First-principles data

Within r2SCAN meta-GGA, the (011) facet of sodium tantalate (space group Pnma) is found to have a VBM depth below vacuum of 5.98 eV.

The (110) facet of potassium thioantimonate (space group I-43m) was studied in r2SCAN meta-GGA, where its VBM depth below vacuum equals 4.24 eV.

Within r²SCAN+rVV10, the (10-10) facet of PdK2C2 (space group P-3m1) is found to have a VBM depth below vacuum of 2.32 eV.

The (100) surface of In2AlN3 (space group Imm2) was studied in r²SCAN+rVV10, where its VBM depth below vacuum equals 5.35 eV.

Within r²SCAN+U+rVV10, the (1-12) surface of LaNi2SbO6 (space group P-1) is found to have a VBM depth below vacuum of 6.08 eV.

The (010) facet of Al5As3Se3 (space group Cm) was studied in r2SCAN meta-GGA, where its VBM depth below vacuum equals 5.89 eV.

Within r2SCAN meta-GGA, the (0001) facet of ilmenite cadmium titanate is found to have a VBM depth below vacuum of 5.81 eV.

The (100) facet of SnHgCu2Te2Se2 (space group C2) was studied in r²SCAN+rVV10, where its VBM depth below vacuum equals 4.88 eV.